Calculated properties

1. monoclinic In3AlSe4 (Cm): r2SCAN+D3(BJ) mass density 5.040 g/cm³, average nearest-neighbor distance 2.554 Å, unit-cell edge length a 16.96 Å, cell length b 3.938 Å, cell parameter along the c axis 6.843 Å, angle β between the conventional lattice vectors a and c 97.86 degrees
2. TiSnPt2Se8 (P-1): LDA electronic density of states near the Fermi level (within about 0.4 eV) 0.296 states/eV per atom
3. orthorhombic GaAl7Ca2 (C222): GGA-PBEsol (remark: doubtful: the cell and its end members may not have kept one structure) E_mix (ref. CaAl4 and CaGa4, both I4/mmm) 8.044 meV atom⁻¹
4. (100)-oriented tetragonal AgAu3 surface (I4/mmm), 6.1 Å film: WC electronic density of states near the Fermi level (within about 0.2 eV) 0.268 states/eV per atom